When Cs$_3$Tl$_2$GaO$_6$ (C2/m, #12) is calculated with DFT-HSE06, the average bond length from Tl to its 6 closest atoms is 2.332 Å and the average bond length from Ga to its 6 closest atoms is 2.101 Å.